DFT results

C2H6N10O2 (P-1) / DD-r2SCANH / theoretical smallest direct gap 6.516 eV
MgGaF5 (C2/c), (100) in-plane biaxial strain of -3.6% / vdW-DF / theoretical smallest direct gap 5.710 eV
C2ClNO (P-1) / rev-vdW-DF2 / theoretical smallest direct gap 3.178 eV
monoclinic Ag2CO3 / MGGAC / theoretical smallest direct gap 1.693 eV